Relaxed structures from a DFT study of Be on Al's site at the As core of the 30° Shockley partial in AlAs (F-43m)

They can include metastable forms and reference structures, such as a clean host or a free molecule. Learned potentials proposed many of the starting structures, and made any amorphous part.

The defect in the dipole's cell (Al287As288Be, charge -1), relaxed in r2SCAN:
576
Lattice="21.4726 -19.6914 0.9582 20.3661 19.6914 -0.876 0 0 16.0645" pbc="T T T"
As 12.512 9.41 -0.374
Al 14.847 10.224 -0.252
Al 28.775 10.26 -0.315
As 17.207 6.129 -0.203
As 24.19 6.135 -0.177
Al 19.532 6.945 -0.172
Al 26.501 6.954 -0.233
As 19.513 9.406 -0.186
As 26.472 9.413 -0.236
Al 21.835 10.225 -0.182
As 14.873 12.689 -0.227
Al 17.205 13.505 -0.153
Al 24.164 13.511 -0.177
Al 17.259 3.667 -0.132
Al 24.258 3.677 -0.121
As 21.846 12.688 -0.146
As 17.267 15.965 -0.064
As 24.219 15.975 -0.102
Al 22.082 0.401 0.025
Al 19.597 16.8 -0.041
Al 15.019 0.391 0.074
Al 26.904 -2.864 0.223
Al 12.947 -2.818 0.293
As 12.682 -0.38 0.289
As 29.343 -6.953 0.383
As 31.693 -3.597 0.37
Al 10.69 -6.129 0.474
Al 31.672 -6.083 0.474
As 10.647 -3.649 0.49
As 8.395 -6.983 0.593
Al 6.18 -2.897 0.708
Al 34.049 -2.819 0.826
As 6.438 -0.434 0.805
Al 4.101 0.41 0.93
As 41.238 -0.428 1.07
Al 38.954 0.415 1.132
As 34.219 -0.374 1.226
As 4.269 2.868 1.198
Al 6.625 3.662 1.261
As 6.668 6.133 1.364
Al 34.546 3.751 1.48
As 34.585 6.202 1.52
As 32.238 3.021 1.634
Al 9.014 6.924 1.55
Al 11.347 10.263 1.609
As 11.403 2.641 1.714
As 13.688 6.097 1.714
Al 29.953 7.011 1.653
As 29.937 9.456 1.67
Al 13.685 3.615 1.796
Al 27.721 3.682 1.827
As 20.707 6.132 1.841
As 27.661 6.143 1.768
Al 16.017 6.932 1.79
Al 23.023 6.946 1.83
As 16.015 9.399 1.766
As 22.992 9.403 1.821
Al 18.343 10.221 1.819
Al 25.307 10.218 1.781
As 25.298 12.673 1.818
As 30.081 -0.43 1.916
As 18.457 2.86 1.888
As 25.417 2.858 1.894
Al 20.771 3.674 1.9
As 18.364 12.684 1.855
Al 20.688 13.508 1.869
Al 23.066 16.809 1.922
As 16.312 -0.417 2.037
As 23.249 -0.422 2.045
Al 18.602 0.405 2.021
Al 25.556 0.4 2.007
As 20.744 15.97 1.951
As 18.754 -16.814 2.208
Al 21.071 -15.984 2.171
As 21.141 -13.523 2.247
As 21.076 -3.691 2.186
Al 16.423 -2.868 2.192
Al 23.393 -2.876 2.185
Al 16.527 -12.686 2.31
Al 23.464 -12.702 2.257
As 16.529 -10.23 2.338
As 23.49 -10.242 2.283
Al 18.843 -9.418 2.289
Al 25.82 -9.432 2.329
As 18.819 -6.961 2.274
As 25.811 -6.971 2.297
Al 14.18 -6.152 2.332
Al 21.136 -6.148 2.253
As 14.129 -3.703 2.266
As 28.097 -3.691 2.271
Al 30.421 -2.832 2.306
Be 11.663 0.382 2.266
Al 32.215 0.668 2.3
Al 11.893 -9.449 2.428
As 11.882 -7.005 2.424
Al 28.141 -6.15 2.367
As 30.499 -10.284 2.467
As 32.839 -6.947 2.513
Al 7.24 -6.203 2.626
Al 9.545 -2.949 2.617
Al 35.183 -6.159 2.729
As 7.246 -3.76 2.707
As 35.24 -3.698 2.817
Al 37.594 -2.887 2.913
As 2.866 -0.415 2.905
Al 7.429 0.414 2.941
Al 0.568 0.418 2.992
As 37.817 -0.432 3.125
As 9.643 -0.541 3.172
Al 35.516 0.371 3.223
As 7.79 2.849 3.29
As 35.666 2.853 3.446
Al 33.426 7.024 3.541
Al 10.196 3.575 3.589
As 10.178 6.068 3.591
As 12.513 9.415 3.639
Al 31.144 3.83 3.674
As 31.101 6.265 3.661
Al 12.505 6.934 3.689
Al 28.773 10.234 3.699
As 14.96 2.854 3.823
As 28.888 2.862 3.823
As 17.215 6.137 3.81
As 24.186 6.131 3.838
Al 19.537 6.948 3.842
Al 26.497 6.952 3.781
As 19.514 9.407 3.829
As 26.466 9.407 3.779
Al 14.847 10.231 3.762
Al 21.834 10.222 3.834
As 14.871 12.699 3.79
Al 24.151 13.5 3.838
As 21.939 2.854 3.92
Al 17.271 3.679 3.876
Al 24.248 3.672 3.894
As 21.837 12.681 3.869
Al 17.205 13.512 3.866
As 24.176 15.957 3.914
As 12.923 -0.413 4.025
As 26.692 -0.422 4.044
Al 15.18 0.401 4.044
Al 22.064 0.398 4.036
Al 28.994 0.383 3.961
As 17.268 15.974 3.961
Al 19.604 16.808 3.977
As 19.755 -0.415 4.057
As 22.23 -16.812 4.164
Al 17.601 -15.994 4.233
Al 24.565 -15.988 4.169
As 17.585 -3.684 4.213
As 24.576 -3.697 4.213
Al 19.894 -2.869 4.179
Al 26.898 -2.87 4.247
As 17.669 -13.529 4.301
As 24.632 -13.526 4.258
Al 19.984 -12.706 4.264
Al 26.972 -12.724 4.324
As 26.999 -10.253 4.346
As 20.002 -10.245 4.291
Al 22.323 -9.428 4.289
As 15.336 -6.956 4.343
As 22.308 -6.968 4.268
Al 24.632 -6.154 4.291
Al 17.648 -6.14 4.279
Al 13.005 -2.853 4.279
As 13.05 -10.216 4.442
Al 15.364 -9.41 4.352
As 29.345 -6.953 4.399
As 31.704 -3.591 4.382
Al 29.335 -9.433 4.452
Al 10.745 -6.289 4.475
Al 31.674 -6.081 4.488
As 10.783 -3.882 4.473
As 8.405 -7.014 4.606
Al 6.11 -2.895 4.721
Al 34.082 -2.852 4.83
As 6.164 -0.427 4.853
Al 32.278 0.668 4.89
Al 3.929 0.442 4.966
As 41.256 -0.418 5.088
Al 38.946 0.41 5.163
As 4.243 2.886 5.223
As 34.415 -0.444 5.263
Al 6.609 3.679 5.284
As 6.658 6.143 5.391
Al 34.566 3.756 5.472
As 34.592 6.204 5.521
Al 9.008 6.922 5.565
Al 11.347 10.261 5.624
As 9.606 -0.6 5.721
As 11.441 2.818 5.683
As 32.278 3 5.652
As 13.706 6.137 5.723
Al 29.949 7.02 5.689
As 29.936 9.463 5.7
Al 13.759 3.673 5.793
Al 27.713 3.687 5.816
As 27.658 6.147 5.782
Al 23.023 6.946 5.847
Al 16.035 6.951 5.803
As 16.022 9.413 5.78
As 22.993 9.405 5.838
Al 18.35 10.226 5.834
Al 25.309 10.22 5.798
As 25.302 12.677 5.83
As 18.454 2.86 5.906
As 25.411 2.858 5.905
Al 20.771 3.673 5.92
As 20.706 6.131 5.858
As 18.367 12.686 5.87
Al 20.69 13.508 5.887
Al 23.066 16.804 5.948
As 30.273 -0.364 5.961
Al 11.806 0.394 6.021
Al 25.526 0.4 6.03
As 20.746 15.969 5.971
As 16.289 -0.412 6.104
As 23.23 -0.426 6.058
Al 18.593 0.406 6.064
As 18.751 -16.817 6.225
Al 21.072 -15.988 6.185
As 21.073 -3.693 6.196
Al 16.427 -2.865 6.223
Al 23.388 -2.879 6.2
As 21.143 -13.526 6.263
Al 16.532 -12.683 6.321
Al 23.469 -12.708 6.271
As 16.531 -10.229 6.346
As 23.494 -10.245 6.299
Al 18.844 -9.417 6.302
Al 25.824 -9.429 6.342
As 18.819 -6.962 6.283
As 25.82 -6.964 6.313
Al 21.135 -6.148 6.267
As 14.126 -3.688 6.306
As 28.122 -3.67 6.285
Al 30.45 -2.795 6.319
Al 14.175 -6.145 6.36
Al 28.151 -6.136 6.382
Al 9.57 -2.988 6.391
As 30.498 -10.286 6.484
Al 11.893 -9.44 6.482
As 11.877 -6.993 6.509
As 32.837 -6.948 6.53
Al 7.244 -6.198 6.624
As 7.261 -3.749 6.68
Al 7.524 0.408 6.734
Al 35.18 -6.16 6.753
As 35.228 -3.697 6.856
Al 37.58 -2.878 6.935
As 2.854 -0.423 6.982
Al 0.566 0.419 7.04
As 37.77 -0.417 7.164
Al 35.469 0.438 7.3
As 7.824 2.821 7.284
As 35.663 2.899 7.471
Al 10.197 3.585 7.621
As 10.183 6.072 7.61
Al 33.431 6.986 7.553
Al 31.119 3.757 7.665
As 31.111 6.207 7.667
Al 12.512 6.935 7.709
As 12.513 9.414 7.657
Al 28.776 10.259 7.716
As 14.941 2.856 7.847
As 28.851 2.882 7.83
As 17.21 6.133 7.828
Al 26.501 6.954 7.799
As 19.515 9.408 7.846
As 26.471 9.413 7.796
Al 14.849 10.226 7.779
Al 21.836 10.227 7.85
As 14.874 12.691 7.805
Al 29.021 0.431 7.913
As 21.948 2.857 7.937
Al 17.27 3.672 7.897
Al 24.257 3.677 7.911
As 24.189 6.135 7.855
Al 19.535 6.947 7.86
As 21.847 12.689 7.885
Al 17.206 13.507 7.879
Al 24.166 13.512 7.854
As 24.221 15.977 7.929
As 26.719 -0.414 8.033
As 17.268 15.966 7.968
Al 19.598 16.801 7.991
As 19.783 -0.419 8.07
Al 15.075 0.406 8.087
Al 22.08 0.401 8.056
As 22.226 -16.81 8.185
Al 24.559 -15.985 8.194
As 17.601 -3.695 8.227
As 24.579 -3.693 8.227
Al 19.906 -2.874 8.196
As 12.74 -0.421 8.193
Al 17.608 -15.984 8.252
As 17.669 -13.52 8.318
As 24.63 -13.524 8.282
Al 19.986 -12.702 8.28
Al 26.966 -12.713 8.346
As 20.002 -10.24 8.307
Al 22.324 -9.425 8.303
As 22.308 -6.965 8.282
Al 24.633 -6.152 8.306
Al 17.656 -6.15 8.293
Al 12.957 -2.872 8.309
Al 26.904 -2.865 8.255
As 26.996 -10.246 8.363
Al 15.37 -9.424 8.366
As 15.347 -6.97 8.353
As 29.343 -6.953 8.415
As 31.694 -3.598 8.402
As 13.065 -10.26 8.454
Al 29.333 -9.431 8.467
Al 10.688 -6.132 8.5
Al 31.672 -6.083 8.506
As 10.641 -3.644 8.505
As 8.393 -6.983 8.623
Al 6.181 -2.895 8.734
As 6.445 -0.429 8.823
Al 34.049 -2.819 8.858
Al 4.102 0.411 8.958
As 41.241 -0.427 9.101
Al 38.956 0.415 9.164
As 4.269 2.869 9.23
As 34.219 -0.374 9.258
Al 6.622 3.671 9.288
As 6.666 6.138 9.395
Al 34.546 3.752 9.512
As 34.585 6.202 9.552
Al 9.009 6.93 9.584
Al 11.348 10.264 9.641
As 11.397 2.788 9.73
As 32.238 3.022 9.666
As 13.694 6.118 9.746
Al 29.953 7.01 9.685
As 29.937 9.455 9.702
Al 13.74 3.649 9.829
As 27.661 6.143 9.8
Al 16.028 6.941 9.823
As 16.018 9.406 9.798
Al 25.306 10.216 9.813
As 30.081 -0.43 9.948
As 18.459 2.86 9.921
As 25.417 2.857 9.926
Al 20.774 3.674 9.933
Al 27.72 3.682 9.859
As 20.707 6.132 9.873
Al 23.023 6.946 9.863
As 22.991 9.403 9.854
Al 18.347 10.224 9.851
As 18.365 12.687 9.887
As 25.295 12.67 9.851
Al 20.689 13.509 9.901
Al 25.554 0.4 10.039
As 20.745 15.971 9.983
Al 23.067 16.809 9.953
As 16.316 -0.42 10.071
As 23.247 -0.422 10.077
Al 18.61 0.406 10.054
As 18.755 -16.814 10.241
Al 21.072 -15.984 10.204
As 21.076 -3.691 10.218
Al 16.433 -2.875 10.224
Al 23.393 -2.877 10.217
As 21.142 -13.524 10.28
Al 16.526 -12.685 10.342
Al 23.465 -12.703 10.289
As 23.491 -10.243 10.315
Al 18.843 -9.418 10.321
As 18.818 -6.961 10.306
As 25.812 -6.971 10.33
Al 21.136 -6.148 10.285
As 14.135 -3.709 10.298
As 28.098 -3.692 10.303
Al 30.421 -2.832 10.338
Al 11.662 0.387 10.291
Al 32.215 0.668 10.332
As 16.528 -10.228 10.37
Al 25.82 -9.432 10.361
Al 14.182 -6.163 10.364
Al 28.141 -6.151 10.4
As 30.498 -10.281 10.5
Al 11.893 -9.449 10.459
As 11.88 -7.004 10.454
As 32.84 -6.946 10.546
Al 9.543 -3.003 10.645
Al 7.237 -6.212 10.658
As 7.236 -3.767 10.737
Al 35.184 -6.159 10.761
As 35.24 -3.697 10.849
Al 37.595 -2.886 10.945
As 2.872 -0.414 10.938
Al 0.571 0.418 11.024
Al 7.376 0.438 10.971
As 37.817 -0.432 11.156
As 9.547 -0.603 11.283
Al 35.516 0.371 11.255
As 7.786 2.858 11.322
As 35.666 2.853 11.478
As 10.175 6.081 11.631
Al 33.425 7.024 11.572
Al 10.176 3.598 11.671
Al 31.143 3.83 11.706
As 31.101 6.265 11.693
Al 12.509 6.937 11.731
As 12.513 9.416 11.673
Al 28.773 10.231 11.731
As 17.215 6.138 11.844
Al 26.497 6.951 11.814
As 26.465 9.405 11.812
Al 14.848 10.232 11.796
As 14.871 12.7 11.822
As 14.963 2.856 11.866
As 28.888 2.862 11.855
Al 17.28 3.681 11.912
Al 24.248 3.672 11.927
As 24.186 6.13 11.87
Al 19.538 6.948 11.876
As 19.513 9.407 11.861
Al 21.834 10.222 11.866
As 21.836 12.681 11.902
Al 17.206 13.512 11.898
Al 24.151 13.499 11.872
As 24.175 15.957 11.947
Al 28.994 0.383 11.993
As 21.939 2.854 11.953
As 17.268 15.974 11.993
Al 19.604 16.808 12.01
As 19.753 -0.415 12.094
As 26.691 -0.422 12.076
Al 15.231 0.41 12.095
Al 22.064 0.397 12.069
As 22.231 -16.812 12.197
Al 24.567 -15.988 12.204
As 17.586 -3.685 12.248
As 24.576 -3.698 12.245
Al 19.895 -2.87 12.212
As 12.985 -0.457 12.192
Al 17.601 -15.994 12.265
As 17.669 -13.529 12.333
As 24.633 -13.526 12.291
Al 19.984 -12.706 12.296
As 20.002 -10.245 12.324
Al 22.323 -9.428 12.321
As 22.307 -6.969 12.3
Al 24.632 -6.155 12.324
Al 17.648 -6.142 12.312
Al 13.018 -2.918 12.332
Al 26.898 -2.87 12.279
Al 26.972 -12.724 12.36
As 26.999 -10.253 12.379
Al 15.364 -9.41 12.386
As 15.335 -6.955 12.379
As 29.345 -6.954 12.433
As 31.704 -3.591 12.414
As 13.049 -10.215 12.473
Al 29.335 -9.434 12.488
Al 10.745 -6.303 12.512
Al 31.675 -6.082 12.521
As 10.779 -3.894 12.516
As 8.403 -7.018 12.639
Al 6.109 -2.898 12.758
Al 34.082 -2.852 12.863
As 6.161 -0.427 12.898
Al 32.278 0.668 12.922
Al 3.924 0.442 13.005
As 41.257 -0.418 13.119
Al 38.946 0.41 13.194
As 34.415 -0.444 13.295
As 4.245 2.886 13.257
Al 6.612 3.678 13.332
As 6.659 6.141 13.426
Al 34.566 3.757 13.504
As 34.592 6.205 13.552
Al 9.01 6.918 13.616
As 11.438 2.803 13.732
As 32.278 3 13.685
Al 29.949 7.02 13.721
As 29.936 9.463 13.733
Al 11.346 10.26 13.66
As 9.61 -0.615 13.815
Al 13.757 3.667 13.844
Al 27.713 3.686 13.848
As 13.703 6.132 13.761
As 27.658 6.147 13.815
Al 16.033 6.948 13.839
As 16.021 9.41 13.813
Al 25.307 10.217 13.831
As 18.454 2.86 13.943
As 25.411 2.858 13.937
As 20.705 6.131 13.892
Al 23.023 6.945 13.88
As 22.992 9.403 13.871
Al 18.348 10.224 13.868
As 18.366 12.685 13.902
As 25.3 12.673 13.863
Al 20.689 13.507 13.92
As 30.273 -0.364 13.993
Al 20.771 3.672 13.953
As 20.744 15.968 14.004
Al 23.065 16.803 13.982
As 23.231 -0.426 14.09
Al 18.594 0.406 14.106
Al 25.527 0.4 14.062
Al 21.072 -15.988 14.218
As 21.073 -3.693 14.229
Al 23.389 -2.879 14.232
As 16.291 -0.41 14.165
Al 11.81 0.386 14.166
As 18.751 -16.817 14.257
As 21.143 -13.526 14.295
Al 23.469 -12.708 14.305
As 23.494 -10.245 14.331
Al 18.844 -9.417 14.334
As 18.819 -6.962 14.316
As 25.82 -6.965 14.345
Al 21.135 -6.148 14.299
As 28.122 -3.67 14.317
Al 16.428 -2.865 14.259
Al 16.531 -12.683 14.353
As 16.531 -10.229 14.379
Al 25.824 -9.429 14.376
Al 14.176 -6.148 14.403
Al 28.151 -6.136 14.415
As 14.13 -3.692 14.369
Al 30.45 -2.795 14.351
As 30.498 -10.289 14.521
Al 11.893 -9.443 14.515
As 11.879 -6.997 14.547
Al 9.57 -3.015 14.45
As 32.837 -6.949 14.563
Al 7.242 -6.204 14.66
As 7.256 -3.756 14.715
Al 35.18 -6.16 14.787
Al 7.51 0.413 14.793
As 35.228 -3.697 14.889
Al 37.58 -2.878 14.968
As 2.85 -0.424 15.019
Al 0.563 0.419 15.073
As 37.77 -0.417 15.196
Al 35.469 0.438 15.331
As 7.837 2.821 15.321
As 35.663 2.899 15.503
As 10.186 6.048 15.65
Al 33.431 6.985 15.585
Al 10.233 3.546 15.725
Al 31.119 3.757 15.698
As 31.111 6.207 15.7
Al 12.507 6.929 15.751
Al 29.022 0.432 15.945
As 14.934 2.849 15.888
As 28.851 2.881 15.862
As 21.949 2.857 15.97
As 19.787 -0.42 16.107
As 26.72 -0.414 16.065
As 22.225 -16.81 16.217
Al 24.558 -15.985 16.229
Al 19.905 -2.874 16.229
Al 17.608 -15.984 16.284
As 17.669 -13.52 16.35
As 24.629 -13.524 16.315
Al 19.985 -12.702 16.312
As 20.002 -10.24 16.339
Al 22.323 -9.425 16.336
As 22.307 -6.965 16.314
Al 24.633 -6.152 16.338
Al 17.656 -6.148 16.327
As 17.6 -3.694 16.263
As 24.58 -3.693 16.259
Al 26.967 -12.715 16.382
As 26.997 -10.248 16.396
Al 15.37 -9.426 16.4
As 15.349 -6.973 16.391
As 13.066 -10.261 16.488
Al 29.333 -9.431 16.502
